Compound, Symmetry, System, Theory, "Computed direct gap Eg,dir [eV]", lab value
Al₂As₅Ga₃(100) slab, Imm2, film thickness 8.1 Å, SCAN, 1.376, "Al0.40Ga0.60As (alloy, F-43m): band gap 1.92 eV (film, 296 K, band-edge photoluminescence peak energy, composition by AES)"
TiSiO4, Cmmm, "(010) surface, 12.7 Å film", rSCAN, 1.423, -
2H-copper indium oxide(112̄0) slab, -, film thickness 8.4 Å, PBE, 0.211, -
MgAl2H8, P-3m1, "sheet, 3 layers", PBE+D3(BJ), 4.862, -